Calculated properties

gas-phase oxidative addition Rh(EtCp) + HCl → RhH(EtCp)Cl by ωB97X-D3(BJ) => q(Rh) (Hirshfeld, product) 0.31 e
gas-phase oxidative addition RhCp(CO) + SiH4 → RhH(SiH3)Cp(CO) by ωB97X-D3(BJ) => q(Rh) (Hirshfeld, product) 0.24 e
gas-phase oxidative addition Rh(C2H4)Cp + CH3OH → RhH(C2H4)(CH3O)Cp by ωB97X-D3(BJ) => q(Rh) (Hirshfeld, product) 0.42 e
gas-phase oxidative addition of HCl to Rh(CH₂CHCH₂)(CO)₂ to form RhH(CH₂CHCH₂)Cl(CO)₂ by ωB97X-D3(BJ) (remark: the path may end in a higher isomer of the product) => q(Rh) (Hirshfeld, product) 0.33 e
gas-phase oxidative addition of SiH₂Cl₂ to RhCl(PF₃) to form RhH(SiHCl₂)Cl(PF₃) by ωB97X-D3(BJ) => q(Rh) (Hirshfeld, product) 0.21 e
the gas-phase oxidative addition Rh(CH2CHCH2)(CO)2 + SiH2Cl2 → Rh(CH2CHCH2)(SiH2Cl)Cl(CO)2 by ωB97X-D3(BJ) (remark: a species has a lower, rearranged form) => q(Rh) (Hirshfeld, product) 0.28 e
gas-phase oxidative addition of NH₃ to Rh(Me-amd)(CO)₂ to give RhH(Me-amd)(NH₂)(CO)₂, Me-amd: N,N'-dimethylacetamidinate by ωB97X-D3(BJ) (remark: a species has a lower, rearranged form) => q(Rh) (Hirshfeld, product) 0.40 e
the gas-phase oxidative addition RhCl(PF3) + CH3CH2I → Rh(C2H5)ClI(PF3) by ωB97X-D3(BJ) => q(Rh) (Hirshfeld, product) 0.29 e
gas-phase oxidative addition RhCp + SiH2Cl2 → RhH(SiHCl2)Cp by ωB97X-D3(BJ) => q(Rh) (Hirshfeld, product) 0.18 e
gas-phase oxidative addition of HI to Rh(CH₂CHCH₂)(CO) to form RhH(CH₂CHCH₂)I(CO) by ωB97X-D3(BJ) => q(Rh) (Hirshfeld, product) 0.30 e
gas-phase oxidative addition of HI to RhH(CO)₃ to form RhH₂I(CO)₃ by ωB97X-D3(BJ) (remark: the path may end in a higher isomer of the product) => q(Rh) (Hirshfeld, product) 0.22 e